First-principles data

BaCo2C2 [I4/mmm] | r2SCAN | DOS within ~0.2 eV of E_F 0.287 states/eV per atom
RbSr2O6At [R-3] | r2SCAN+D3(BJ)-ATM | cell volume per atom 17.5 Å³ per atom
In2Al2SbAs3 [P-4m2], -0.75% uniaxial strain along [001] | LDA | lowest optical phonon frequency at Γ (imaginary shown as negative) 36.06 1/cm
ScGa2N3 [Imm2] | PET-OMat-S (machine-learned potential) | lowest optical phonon frequency at Γ (imaginary shown as negative) 162.0 1/cm
GaAl2N3 [I-4m2], uniaxial strain ∥ [100]: +0.8% | PET-OMat-S (machine-learned potential) | κ_l,avg (300 K) 107.4 W/(m K) | κ_L (⊥ c, 300 K) 126.1 W/(m K) | average lattice thermal conductivity of the isotopically pure crystal at room temperature 112.2 W/(m K)
B2NP [Pmn2_1] | r2SCAN | cell volume per atom 8.7 Å³ per atom
Hf2AlC [C2/m] | r2SCAN | DOS within ~0.4 eV of E_F 0.283 states/eV per atom | largest normal-mode wavenumber at the simulation cell's Brillouin-zone center 630.1 1/cm
Ti2AlN [P6_3/mmc], +1% equibiaxial strain in (0001) | HSE06 | calculated electronic band gap 0.00 eV; vs lab value: unstrained Ti2AlN (MAX phase, P63/mmc): band gap 0 eV (a metal, no gap)